Calculated properties

CuBe₂CoO₄ (I4̄, no. 82); r2SCAN+U (remark: without scattering by spins); a-axis lattice thermal conductivity κ_lat at 300 K (r2SCAN+U, phonon BTE): 12.67 W/(m·K); lattice contribution to the thermal conductivity along b at 300 K (Peierls–Boltzmann equation, r2SCAN with a Hubbard U correction): 12.67 W/(m·K); κph ∥ c (300 K, BTE, r2SCAN with Hubbard U): 11.60 W/(m·K); r2SCAN+U Boltzmann-transport lattice thermal conductivity κl along the highest-κ direction at 300 K: 12.67 W/(m·K); average lattice thermal conductivity of the isotopically pure crystal at 300 K (BTE, r2SCAN+U): 12.39 W/(m·K)
Gd3LuGe4O14 (R-3m), temperature: 300; DFT-r2SCAN (remark: without scattering by spins); phonon thermal conductivity κph in the direction where it is highest, from the Boltzmann equation with r2SCAN at 300 K: 3.92 W/(m·K); mean κ_lat at 300 K with no phonon–isotope scattering (r2SCAN phonon BTE): 3.66 W/(m·K); lattice contribution to the thermal conductivity along a at 300 K (Boltzmann transport, r2SCAN functional): 3.48 W/(m·K); component of the lattice thermal conductivity tensor along b at 300 K (DFT-r2SCAN, BTE): 3.48 W/(m·K); phonon thermal conductivity along the c axis at 300 K from r2SCAN Boltzmann transport calculations: 3.92 W/(m·K)
TiW2O6F3 (P3m1), wavelength: 555, thickness: 200; DFT-PBEsol; difference in %R between polarizations (λ = 555 nm): 7 points
Ce₂Ta₃Nb₃Se₆S₆ (P6̄2m, no. 189), temperature: 300; Boltzmann equation in r2SCAN (remark: without scattering by spins); isotropic average of the lattice thermal conductivity tensor at 300 K (Boltzmann transport, r2SCAN meta-GGA): 6.28 W/(m·K); minimum over directions of the r2SCAN lattice thermal conductivity (LTC) at 300 K: 1.93 W/(m·K); ratio of the largest to the smallest principal lattice thermal conductivity at 300 K calculated with r2SCAN: 4.4
Zr₄TiSnO₁₂(001) slab (P2₁, no. 4); DFT-r2SCAN; specific surface energy: 1.35 J/m^2
Y₄Zr₃O₁₂ (P1̄, no. 2); DFT-r2SCAN; ρ: 5.41 g/cm^3; energy relative to the most stable decomposition products: -13 meV/atom; cohesive energy: 7.39 eV per atom
Na₂Cd₃SnO₆(112̄4) slab (P3₁12, no. 151); DFT-r2SCAN; VBM depth below vacuum: 4.93 eV
HfP2O7 (P21/c); r2SCAN, of the electrons alone, at long wavelengths; linear birefringence: 0.031; index of refraction: 1.626
LiMg2Be8AlN8 (C2/m), gap: HSE06, wavelength: 589, thickness: 500; DFT-r2SCAN; calculated EP at the smallest direct gap: 0.02 eV
strontiofluorite (SrF₂); r2SCAN0; calculated electronic band gap: 10.22 eV
Bi₂Ti₃O₉ (C2/c, no. 15); r2SCANh (remark: without LO-TO splitting); highest-frequency Γ mode without LO–TO splitting: 944 1/cm
Sr2AgInP2H2 (P-4m2); DFT-HSE06; maximum phonon frequency ω_max at Γ (HSE06, no NAC): 887 1/cm; IR intensity of the strongest mode (HSE06): 5369 km/mol per formula unit; volume-normalised total infrared band strength at the HSE06 level: 81.69 km/mol per Å³; HSE06-calculated ratio of the strongest infrared line's strength to the summed strength of all lines: 42 %